Computed values

- LaIrF7 [P21/c, No. 14]: r²SCAN main component V_zz of the EFG tensor at Ir -43.6 ×10²¹ V/m², η_Q(Ir) 0.04
- Ba3Pt2Au4 [C2/m, No. 12]: r²SCAN main component V_zz of the EFG tensor at Pt 22.3 ×10²¹ V/m², η_Q(Pt) 0.11